DFT results

According to LAK with a full core hole on r²SCAN geometries, an O atom (neighbours Ga at 1.85 Å (which has 5 O), Ga at 1.86 Å (4 O), Zn at 2.11 Å (5 O)) in amorphous InGaZnO₄ (a-InGaZnO₄) (undefected host, quenched structure no. 3, broadening width 1 eV, energies corrected to reproduce the experimental peak in ZnO) (remark: not checked against measurements; a learned potential made the glass) has an O K-edge absorption cross section at the 1st of 2 peaks of 1.04 Mb and a σ_peak (O K-edge, 2nd of 2 peaks) of 1.12 Mb.